First-principles data

formula; symmetry; case; functional; remark; result
InGa4As2Sb3; R3m; P at the Sb position (site 3 of 3), 1 out of 9; DFT (PBEsol); doubtful: it relaxed to a cell whose proportions differ from the given one's by over 8%; substitution energy -0.3 eV
InGa7P6Sb2; Pm; Te at the Sb position (next to 3 Ga and 1 In), 1 out of 4; DFT (PBEsol); doubtful; substitution energy 0.2 eV
MgCu2GeTe4; I-42m; As substituting for Te, 25% As; vdW-DF3-opt2; -; theoretical gap between filled and empty levels 0.000 eV
Hf2IrSi2 (hafnium iridium silicide); P4/mbm; (100) face, slab thickness = 12.4 Å; r2SCAN+SOC; -; work function 3.9 eV
In2TeSe; Cm; As substituting for Se, 1 in 9; r2SCAN+D4; doubtful; "net spin moment of the cell 0.500 μB; largest spin moment on one atom 0.123 μB"
HgZnS2 (mercury zinc sulfide); R3m; (11-20) face, slab thickness = 4.0 Å; r2SCAN meta-GGA; -; surface energy 0.3 J/m²
Fe6BSi2; P31m; neutral Si on the Fe site (14-fold site), 27 atoms per supercell; r2SCAN meta-GGA; -; largest shift of a host atom 0.180 Å
NaCd4P3 (sodium cadmium phosphide); R-3m; -; PET-OMat-S (machine-learned potential); -; formation energy -0.2 eV per atom
Pb3ZnSSe3; Amm2; -; DFT (PBEsol); -; elastic Debye temperature 171.4 K
Ta3VCo2; Fmm2; -; MACE-MPA-0 (machine-learned potential); -; volume 15 Å³ per atom
V2CuGa; P21/m; (010) surface, 6.2 Å film; HSE06 hybrid DFT; -; density of states within about 0.2 eV of the Fermi level 0.496 states/eV per atom
intermetallic Ni4Au2Cu2Ag; Cm; -; HISS; -; "density of states within about 0.4 eV of the Fermi level 0.223 states/eV per atom; spin polarisation near the Fermi level -7.83 %; largest spin moment on one atom 0.976 μB"
ZrMo2SiC4; P3m1; (11-20) surface, 6.8 Å film; AM05; -; work function 3.8 eV
Y4Ni8AlGaGe6; I-42m; -; DFT-LDA; -; density of states within about 0.4 eV of the Fermi level 0.612 states/eV per atom
Ni2MoGe3 (nickel molybdenum germanide); Pmc21; Bi at the Ge position (next to 4 Mo and 2 Ni), 1 out of 12; r2SCAN meta-GGA; -; density of states within about 0.4 eV of the Fermi level 0.337 states/eV per atom
Sr4HfCoO8; Cmmm; neutral Sr vacancy (site 2 of 2), 28-atom cell; AK13; -; "net spin moment of the cell 4 μB; largest spin moment on one atom 1.330 μB"
HfZrMn3Ge4 (hafnium zirconium manganese germanide); Fmm2; -; PBEsol+DMFT; -; "largest lasting moment of a d shell in the paramagnet 2.114 μB; largest instantaneous moment of a d shell 2.704 μB"
intermetallic Pt8Cu; I4/mmm; Ni at the Pt position (next to 2 Cu and 10 Pt), x_Ni = 6.25%; DFT (PBEsol); -; "density of states within about 0.4 eV of the Fermi level 1.349 states/eV per atom; spin polarisation near the Fermi level -5.31 %; net spin moment of the cell 0.840 μB; largest spin moment on one atom 0.479 μB"
intermetallic CaPd4Au8; C2/m; neutral Ca on the Pd site, 26 atoms per supercell; HSE06 hybrid DFT; -; density of states within about 0.4 eV of the Fermi level 0.278 states/eV per atom
Mg2Cd3S5 (magnesium cadmium sulfide); R3m; -; CAM-B3LYP; -; "theoretical widest gap near the Fermi level 5.481 eV; theoretical gap between filled and empty levels 5.481 eV"
intermetallic RhAu8(110) surface; I4/mmm; slab thickness = 12.1 Å; HSE06 hybrid DFT; -; work function 5.1 eV
W4Pt5Cu; P4/mmm; (101) surface, 10.8 Å film; r2SCAN meta-GGA; -; surface energy 2.7 J/m²
La2AlSi; Amm2; (010) surface, 6.7 Å film; HISS+SOC; -; work function 3.2 eV
Ti2NbCN2; I4/mmm; -; r2SCAN+D3(BJ)-ATM; -; density of states within about 0.2 eV of the Fermi level 0.340 states/eV per atom
Nb2NiPtSi4 (niobium nickel platinum silicide); P-4m2; -; PET-OMat-S (machine-learned potential); -; energy of mixing from NbNiSi2 and NbPtSi2 in the P4/nmm structure -24.16 meV/atom
Cd4Hg2S5Se; P3m1; Al at the Hg position (next to 1 S and 3 Se), 1 out of 6; rSCAN; doubtful: it includes the strain energy of another functional's geometry; substitution energy -1.4 eV
Pd7Cu4In; P-1; -; r2SCAN meta-GGA; -; volume 14 Å³ per atom
Sb2SSeTe; C2/m; isolated sheet, number of layers: 3; HSE06+D3(BJ); -; electron affinity 4.6 eV
Ti2NbB4 (titanium niobium boride); Immm; neutral Nb vacancy, 35-atom supercell, referenced to the pure elements; optB88-vdW; doubtful: it includes the strain energy of another functional's geometry; formation energy 4.8 eV
LaRhBN; P4/nmm; Y at the La position, 1 out of 8; r2SCAN meta-GGA; -; substitution energy 0.0 eV
La5GaSe4 (lanthanum gallium selenide); I4/m; (100) face, slab thickness = 14.4 Å; HSE06 hybrid DFT; -; density of states within about 0.2 eV of the Fermi level 0.371 states/eV per atom
ScGaAl6N8; Pm; neutral N vacancy (site 2 of 8), 32-atom cell, from the pure elements; DFT (PBEsol); doubtful; formation energy 3.7 eV